Calculated properties

We ran PBEsol on TiNiIn (P6̄2m, #189) and found that its ΘD (elastic) is 341.8 K.